DFT results

Ge3Si in P-4m2, tetragonal, at 8 GPa | Tersoff (force field) | mean atomic volume: 20.2 Å³/atom
Pb2HfNbO6 in R3m | GGA-PBEsol | mean atomic volume: 13.7 Å³/atom